Computed values

r2SCAN+D3(BJ) predicts that antimony at the arsenic position in La2AsSe [Pmmn, #59] (1 in 8) (remark: doubtful: it includes the strain energy of another functional's geometry) has a substitution energy E_sub of 0.99 eV.